Crystal; Space group; System; Functional; Remark; Result
monoclinic Al2In2SeS3; Cm; -; SevenNet-0 (machine-learned potential); -; average volume per atom 28.5 Å³/atom
trigonal Zn4Cd2SeTe5; P3m1; neutral Te interstitial, 36-atom cell; MN12-SX; -; "theoretical widest gap in the density of states around E_F 1.170 eV; theoretical energy separation between the highest filled and lowest empty states 1.170 eV"
MnAu12Ag3; P4/mmm; neutral Au vacancy (site 2 of 5), 32-atom cell; DFT (PBEsol); doubtful; electronic density of states near the Fermi level (within about 0.4 eV) 0.350 states/eV per atom
tetragonal AlGa4Rh; I4/mcm; Al-site Si, 1 in 4; BEEF-vdW; doubtful; electronic density of states near the Fermi level (within about 0.4 eV) 0.362 states/eV per atom
(100) tetragonal AgPt8 surface; I4/mmm; 10.1 Å film; r2SCAN meta-GGA; -; theoretical E_gap 0.00 eV
Cd2ZnSSe2; P3m1; neutral Cd-on-Zn antisite (next to 1 S and 3 Se), 36-atom cell, from the pure elements; r2SCAN meta-GGA; -; ΔE_f 0.11 eV
Ru2Mo; -; (0001) slab, about 13 Å thick, with Fe for the outermost Ru; DFT (PBEsol); -; work function 4.50 eV
LaZrAs; P4/nmm; (001) surface, 8.2 Å film; HSE06 hybrid DFT; doubtful: it includes the strain energy of another functional's geometry; surface energy per unit area 0.65 J m⁻²
(001) monoclinic PdZr2Se6 surface; C2/m; 10.1 Å film; BEEF-vdW; -; work function 6.30 eV
Hf4InGaN2; P-6m2; -; PET-MAD-S 1.6 (machine-learned potential); -; "Hill shear modulus 93.80 GPa; E_VRH 229.1 GPa; C11 263.8 GPa; C12 63.18 GPa; C13 87.02 GPa; C33 231.2 GPa"
tetragonal SnGa3Cu4Sr2; P-4m2; neutral Cu vacancy (site 3 of 3), 30-atom cell, from the pure elements; r2SCAN meta-GGA; -; ΔE_f 0.52 eV
orthorhombic Pb2MgSSe2; Imm2; -; WC; doubtful: it includes the strain energy of another functional's geometry; ΔH_f -0.76 eV/atom
(001) beta-sodium tetrahydroborate surface; P42/nmc; 11.6 Å film; HSE06 hybrid DFT; doubtful: two programs disagree under PBEsol; film thickness (nucleus to nucleus) 10.30 angstrom
tetragonal Ir5MnMg2B2; P4/mbm; Ir-site Ru (4-fold site), 1 in 20; PBEsol+DMFT; not the ground state; "highest long-lived on-site d-electron moment in the paramagnetic (PM) phase 3.185 μ_B; max. instantaneous d moment 3.430 μ_B"
(010) monoclinic NbTa2Sc3C6 surface; C2/m; 4.8 Å film; HSE06 hybrid DFT; -; electronic density of states near the Fermi level (within about 0.2 eV) 0.302 states/eV per atom
(001) tetragonal Ir2Nb surface; I41/amd; 18.0 Å film; LDA (VWN); -; theoretical E_gap 0.00 eV